First-principles data

PBE0-D3(BJ) run on gas-phase reaction AsH2(NMe2) → AsH2 + NMe2 finished: As-N distance to the leaving ligand in the reactant = 1.851 Å, total Wiberg-Mayer bond order to the leaving ligand = 0.93, relaxed force constant of the bond that breaks = 291 N/m, Bader charge on the leaving ligand in the reactant = -0.46 e, electronic dissociation energy to unrelaxed fragments = 233 kJ/mol